Computed values

amorphous HfO2 initially with 6.7 OH per nm², after 1.7 per nm² of the OH were replaced with Cl, recoil ejection of Hf from the surface, kick along the outward normal to Hf, 6 Hf-O and 1 Hf-Cl bonds to the surface, 3.57 Å below the highest atom, 1.19 nm² cell at 0 K / r2SCAN molecular dynamics (remark: not checked against measurements; may be off, as the trajectory didn't conserve energy well; a learned potential made the glass) / outward kinetic energy left to the HfCl(OH)3 once it has escaped (estimated after a recoil of 12.68 eV) 0.05 eV